amorphous In-Zn oxide (In:Zn = 1:3), O atom (of those within 4 Å) whose 1s level changes most at an O vacancy (charge +2) | LAK with a full core hole on r2SCAN geometries (remark: such values missed their lab check; a learned potential made the glass; some sites include a lasting rearrangement of the glass) | spread (1 s.d.) of the shift in the centre of gravity of the O K-edge absorption among 16 sites 0.21 eV | average shift in the center of gravity of the O K-edge absorption relative to the same atom without the defect (4 sites with 2 In and 2 Zn nearest neighbors) 0.00 eV | average shift in the center of gravity of the O K-edge absorption relative to the same atom without the defect (6 sites with 1 In and 3 Zn nearest neighbors) -0.04 eV | shift of the centroid of the O K-edge absorption (relative to the same atom without the defect, mean over the 3 sites where it's bonded to 4 Zn) -0.28 eV